We ran PBEsol on Sr2Pt6Si (C2/m) and found that its energy of formation is -0.71 eV/atom.
We ran SCAN on W5MoN6 (P3m1) (remark: doubtful: it includes the strain energy of another functional's geometry) and found that its energy of formation is -0.09 eV/atom.
We ran mBEEF on HfTaO4 (P-421m) and found that its energy of formation is -3.19 eV/atom.
We ran r2SCAN on Mg2AgAlTe4 (I-42m) and found that its energy of formation is -0.74 eV/atom.